Mg4PdAl (space group I422) / BLYP+SOC / DOS within ~0.2 eV of EF 0.333 states/eV per atom
NbMoSe3Te (space group P3m1, trigonal), -2% biaxial strain parallel to (0001) / MS1 / DOS within ~0.2 eV of EF 0.532 states/eV per atom